formula, symmetry, method, remark, mixing energy relative to BaCaMg2Zn2 and BaCaLi2Zn2 in the Amm2 structure [meV per atom]
BaCaLiMgZn2, "Pm, No. 6", SCAN, doubtful: it includes the strain energy of another functional's geometry, -2.151